compound & theory & remark & Si-F separation at the saddle point for the dissociating bond [Å] & magnitude of the imaginary vibrational wavenumber at the saddle point, slab kept rigid [cm⁻¹] & total net Bader charge of the adsorbed species in the TS geometry [e] & ZPE correction to the forward barrier [eV] \\
\hline
dissociation of adsorbed SiHF$_2$ into adsorbed SiHF and F on Ir(111) & rev-vdW-DF2 & - & 2.15 & 134 & 0.12 & -0.05 \\
loss of one F atom from adsorbed SiClF$_3$ to the surface, forming SiClF$_2$* and F*, on Si-terminated NbSi$_2$(10$\bar{1}$2) & rev-vdW-DF2 & - & 1.72 & 71 & -0.38 & -0.04 \\
SiCl$_2$F$_2$(ads) → SiCl$_2$F(ads) + F(ads) on Si-terminated RhSi(011) (MnP type, axes b < a < c) & rev-vdW-DF2 & further bonds break past the saddle & 1.69 & 147 & -0.29 & -0.03 \\
dissociation of adsorbed SiClF$_3$ into SiClF$_2$* and F* on Si-terminated C54 TiSi$_2$(111) & rev-vdW-DF2 & DFT didn't follow the whole path & 1.74 & 66 & -0.45 & -0.04 \\
splitting of chemisorbed SiF2I2 into adsorbed SiFI2 and a fluorine adatom on Si-terminated MoSi2(112) with the tetragonal structure & rev-vdW-DF2 & - & 1.87 & 125 & -0.65 & -0.05 \\
dissociation of adsorbed SiF$_4$ into adsorbed SiF$_3$ and an adsorbed F atom on Ni-terminated δ-Ni$_2$Si(100) (axes b < a < c) & rev-vdW-DF2 & - & 1.76 & 58 & -0.47 & -0.04 \\
loss of one F atom from adsorbed SiF$_3$N(CH$_3$)$_2$ to the surface, forming SiF$_2$N(CH$_3$)$_2$* and F*, on Si-terminated TaSi$_2$(10$\bar{1}$2) & rev-vdW-DF2 & DFT didn't follow the whole path & 2.07 & 180 & -1.02 & -0.03 \\
loss of one F atom from adsorbed SiF$_4$ to the surface, forming SiF$_3$* and F*, on Si-terminated Mo$_3$Si(110) & rev-vdW-DF2 & - & 2.03 & 135 & -0.84 & -0.05 \\